Calculated properties

We ran PBEsol + Boltzmann transport with a constant relaxation time on Ni4P2Y in P42/mnm, no. 136 (r2SCAN-relaxed structure) (remark: the same calculation in r2SCAN missed its lab check on Hall coefficients for a constant mean free path) and found that its ordinary R_H (B ∥ a, B → 0, 295 K) is 3.60 ×10⁻¹⁰ m³/C, its low-field ordinary R_H (295 K, H ∥ c) is 8.57 ×10⁻¹⁰ m³/C and its ordinary ⟨R_H⟩ (295 K, B → 0, orientation average) is 5.26 ×10⁻¹⁰ m³/C.

We ran HSE06 + Boltzmann transport with a constant relaxation time on B2 AlY (r2SCAN-relaxed structure) (remark: the same calculation in r2SCAN missed its lab check on Hall coefficients for a constant mean free path) and found that its 295 K ordinary Hall coeff. (low field, − for electrons, + for holes) is -5.79 ×10⁻¹⁰ m³/C.

We ran PBEsol + Boltzmann transport with a constant relaxation time on IrSnY in Pnma, no. 62 (r²SCAN geometry, b < a < c setting) (remark: the same calculation in r2SCAN missed its lab check on Hall coefficients for a constant mean free path; a component's sign depends on the scattering that is assumed; so anisotropic that a polycrystal's value can lie far from the mean) and found that its ordinary R_H (B ∥ a, B → 0, 295 K) is 7.22 ×10⁻¹⁰ m³/C, its normal Hall coefficient at 295 K (low field along b, negative for n-type conduction) is 2.97 ×10⁻¹⁰ m³/C, its low-field ordinary R_H (295 K, H ∥ c) is 2.61 ×10⁻¹⁰ m³/C and its ordinary ⟨R_H⟩ (295 K, B → 0, orientation average) is 4.27 ×10⁻¹⁰ m³/C.

When Pb3Sr in Pm-3m, no. 221 (r2SCAN-relaxed structure) is calculated with PBEsol + Boltzmann transport with a constant relaxation time (remark: the same calculation in r2SCAN missed its lab check on Hall coefficients for a constant mean free path; the lattice has imaginary phonons at 295 K in one or more functionals), the 295 K ordinary Hall coeff. (low field, − for electrons, + for holes) is -8.90 ×10⁻¹⁰ m³/C.